First-principles data

r2SCAN gives Mn₂Fe₅OF₂ in P2/m, no. 10 a density of 5.59 g/cm³, an energy above competing phases of 302 meV/atom, a cohesive energy of 4.39 eV/atom and a states at Fermi level of 0.33 per eV per atom.

HSE06, with the vacuum from r2SCAN+rVV10 gives the (001) surface of DyTiO3Cl in C2/m (remark: 4f levels left out) an electron affinity by HSE06 at the most stable face of 3.54 eV.

r2SCAN+rVV10 predicts that Na₃SbO in P2₁, no. 4 has a shear modulus of 13 GPa and a Young's modulus of 33 GPa.

RPBE gives the (24-1) Mo₁₅N₁₆ surface in Cm, no. 8 an adsorption energy of H by RPBE of -0.61 eV, an adsorption energy of N by RPBE of -0.45 eV and an adsorption energy of H less that of N by RPBE of -0.15 eV.

r2SCAN+rVV10 gives AgReTe₄ in P2₁/c, no. 14 a density of 8.85 g/cm³, an energy above competing phases of 115 meV/atom, a cohesive energy of 3.54 eV/atom and a states at Fermi level of 0.48 per eV per atom.

DD-r2SCANH predicts that B₄ON₃F in Pnma, no. 62 has a calculated band gap of 7.82 eV.

r2SCAN gives FeCoAl2 in P4/mmm a density of 5.97 g/cm³, an energy above competing phases of 44 meV/atom, a cohesive energy of 4.49 eV/atom and a states at Fermi level of 0.44 per eV per atom.

G0W0 from r2SCAN predicts that Na₃AlO₃ in C2/m, no. 12 has a calculated least direct gap by G0W0 with spin-orbit coupling of 6.38 eV and a calculated excess of the least direct gap over the band gap by G0W0 with spin-orbit coupling of 0.25 eV.

r2SCAN+D4 gives YAgThTe₄ in P31m, no. 157 a calculated band gap of 1.63 eV.

r2SCAN gives TiO in F-43m, no. 216 a largest atomic moment of 0.31 μB, a magnetisation of 0.13 T and a size of the spin polarisation at Fermi level of 36 %.

r2SCAN+rVV10 gives Ta₃Se in P4/nmm, no. 129 a barrier to sliding of 7.53 meV/Å² and a barrier to sliding, at the harder gap if there are two of 7.53 meV/Å².

r2SCAN gives Mn₂Co₈Ru₁₀B in R-3m, no. 166 an energy of formation of 0.15 eV/atom.

r2SCAN+D4 predicts that Nb₂Sb₃S₄ in P2₁/m, no. 11 has an energy of formation of -0.80 eV/atom.

r2SCAN+rVV10 predicts that WMoTe₄ in Pmmn, no. 59 has a volume of 25.7 Å³/atom.

r2SCAN predicts that CaNi₄Zn₈ in I4/mmm, no. 139 has a bulk modulus of 114 GPa.

r2SCAN gives the (213) HfGa₂Al surface in I4/mmm, no. 139 a work function of 4.05 eV.

r2SCAN predicts that TiNiSi in P-62m, no. 189 has a density of 5.76 g/cm³, an energy above competing phases of 42 meV/atom, a cohesive energy of 5.49 eV/atom and a states at Fermi level of 0.49 per eV per atom.

r2SCAN+D4 gives AlIrTe₄ in P2/m, no. 10 a net moment of 0.00 μB/atom.

r2SCAN predicts that Cd3SnSF6 in P1 has a shear modulus of 19 GPa and a Young's modulus of 49 GPa.

r2SCAN predicts that BaIrGe₃ in Cmmm, no. 65 has an energy of formation of -0.41 eV/atom.

r2SCAN predicts that Ba₂Sr₂CdSc₂HfO₈Te₂ in I-4m2, no. 119 has an energy of formation of -3.06 eV/atom.

DD-RSH-CAM predicts that K4Ti3S14 in C2/c has a calculated band gap of 2.43 eV.

r2SCAN+rVV10 gives Sr₂PtO₃ in Imm2, no. 44 a volume of 15.1 Å³/atom.

r2SCAN+rVV10 gives InAlTe₂ in I4/mcm, no. 140 a volume of 30.3 Å³/atom.